Calculated properties

Sr2Pt4AuSb3 (P-4m2), 197Au Mössbauer spectrum
functional: r2SCAN
quadrupole splitting ΔEQ of Au: 0.99 mm/s
zz component of the Au electric-field-gradient tensor in its principal axis system: 9.38 ×10²¹ V/m²
Au quadrupolar asymmetry parameter ηQ: 0.00